Computed values

NiCo2S4 [I41/amd], Pd substituting for Ni, 1 in 4
functional: r2SCAN
electronic density of states near the Fermi level (within about 0.4 eV): 0.539 states/eV per atom

ScFe2SnO6 [R3]
functional: LDA+U
electronic density of states near the Fermi level (within about 0.4 eV): 0.025 states/eV per atom
spin polarization near the Fermi level: -20.02 %
highest spin moment of any atom: 4.248 Bohr magnetons

CaLaAuGe [F-43m]
functional: HSE06
electronic density of states near the Fermi level (within about 0.4 eV): 0.226 states/eV per atom

Sc2In4Te5S3 [Pm]
functional: rev-vdW-DF2
electronic density of states near the Fermi level (within about 0.4 eV): 0.300 states/eV per atom

Sr2MgAg [P4/mmm], substitutional tin on the magnesium site, 1/8 substitution
functional: HSE06
electronic density of states near the Fermi level (within about 0.4 eV): 0.669 states/eV per atom

MgSc3N [P1], substitutional arsenic on the nitrogen site (site 2 of 2), 1/6 substitution
functional: OFR2
electronic density of states near the Fermi level (within about 0.4 eV): 0.934 states/eV per atom

Ag2CuSnS4 [I-4], substitutional bismuth on the tin site, 1/4 substitution
functional: r2SCAN
electronic density of states near the Fermi level (within about 0.4 eV): 0.550 states/eV per atom

MgTi5Ni6 [C2/m], Ta substituting for Ti (site 2 of 3), 1 in 10
functional: PBEsol
electronic density of states near the Fermi level (within about 0.4 eV): 1.049 states/eV per atom

HfNbIn [I4mm], neutral niobium-on-indium antisite defect, supercell size: 27 atoms
functional: r²SCAN+D3(BJ)
electronic density of states near the Fermi level (within about 0.4 eV): 0.817 states/eV per atom

TiHf2NbTe8 [P1]
functional: r²SCAN+D3(BJ)
electronic density of states near the Fermi level (within about 0.4 eV): 0.443 states/eV per atom

Cu2Sn [P4/nmm], Bi substituting for Sn, 1 in 8
functional: r²SCAN+SOC
electronic density of states near the Fermi level (within about 0.4 eV): 0.310 states/eV per atom

GeSi4C2 [Cm], neutral silicon vacancy (site 4 of 8), supercell size: 42 atoms
functional: PBEsol
electronic density of states near the Fermi level (within about 0.4 eV): 0.208 states/eV per atom

Ni12ZnSb3 [P4/mmm], substitutional silver on the nickel site (site 3 of 5), 8.33% Ag doping
functional: TM
electronic density of states near the Fermi level (within about 0.4 eV): 0.786 states/eV per atom

ScFe4Ga [F-43m], substitutional hafnium on the scandium site, 1/4 substitution
functional: HSE06
electronic density of states near the Fermi level (within about 0.4 eV): 0.405 states/eV per atom
spin polarization near the Fermi level: -23.42 %
total spin magnetic moment of the cell: 41.79 Bohr magnetons
highest spin moment of any atom: 2.977 Bohr magnetons

Ca5MgGa2 [Fmmm], neutral gallium-on-calcium antisite defect (14-fold site), supercell size: 32 atoms
functional: LDA
electronic density of states near the Fermi level (within about 0.4 eV): 0.862 states/eV per atom

Ca5Mg [P-62m], neutral calcium vacancy (next to 9 Ca and 3 Mg), supercell size: 36 atoms
functional: HSE06
electronic density of states near the Fermi level (within about 0.4 eV): 0.824 states/eV per atom

Hf5TaC2 [P3m1]
functional: r2SCAN
electronic density of states near the Fermi level (within about 0.4 eV): 0.696 states/eV per atom

Hf2Ti2Al3 [Cmmm], neutral Al-on-Ti antisite, 28-atom cell
functional: HSE06
electronic density of states near the Fermi level (within about 0.4 eV): 0.429 states/eV per atom

Sr4Al3Ga3 [Amm2]
functional: AM05
electronic density of states near the Fermi level (within about 0.4 eV): 0.639 states/eV per atom

WGe2 (tungsten digermanide) [I4/mmm]
functional: mBEEF
electronic density of states near the Fermi level (within about 0.4 eV): 0.251 states/eV per atom

RuNi3Al4 [Cmmm], substitutional cobalt on the ruthenium site, 1/4 substitution
functional: r2SCAN
electronic density of states near the Fermi level (within about 0.4 eV): 0.468 states/eV per atom

MgLaCu [P-62m], neutral Cu vacancy (9-fold site), 27-atom cell
functional: vdW-DF-cx
electronic density of states near the Fermi level (within about 0.4 eV): 0.934 states/eV per atom

AuAl [P-31m], substitutional tin on the aluminum site, 1/18 substitution
functional: rev-vdW-DF2
electronic density of states near the Fermi level (within about 0.4 eV): 0.205 states/eV per atom

Fr2CuF6 [Fm-3m], neutral oxygen interstitial, supercell size: 36 atoms
functional: HSE06
remark: doubtful: the cells may differ in a second way, such as a distortion that only some of them made, so their differences needn't come from the stated change
electronic density of states near the Fermi level (within about 0.4 eV): 0.282 states/eV per atom

Ca2Mg6Y [P6/mmm]
functional: rVV10
electronic density of states near the Fermi level (within about 0.4 eV): 0.846 states/eV per atom

Ba2MgZn3Si4 [P-4m2]
functional: WC
electronic density of states near the Fermi level (within about 0.4 eV): 0.251 states/eV per atom

CaMg2LaAg4 [R-3m]
functional: HISS
electronic density of states near the Fermi level (within about 0.4 eV): 0.461 states/eV per atom

Heusler NbCo2Al [Fm-3m], substitutional indium on the niobium site, 1/8 substitution
functional: r2SCAN
electronic density of states near the Fermi level (within about 0.4 eV): 0.291 states/eV per atom
spin polarization near the Fermi level: 76.02 %
total spin magnetic moment of the cell: 14 Bohr magnetons
highest spin moment of any atom: 1.169 Bohr magnetons

Pt2Se3Te [C2/m]
functional: rev-vdW-DF2
electronic density of states near the Fermi level (within about 0.4 eV): 0.336 states/eV per atom

Mo2V2S3Te5 [P3m1]
functional: rVV10
electronic density of states near the Fermi level (within about 0.4 eV): 0.367 states/eV per atom
spin polarization near the Fermi level: -17.06 %
highest spin moment of any atom: 0.897 Bohr magnetons

Ca2PtPd [P4/mmm], substitutional silver on the palladium site, 1/8 substitution
functional: LDA (VWN)
electronic density of states near the Fermi level (within about 0.4 eV): 0.289 states/eV per atom

La6In2O [Fm-3m]
functional: HSEsol
electronic density of states near the Fermi level (within about 0.4 eV): 0.750 states/eV per atom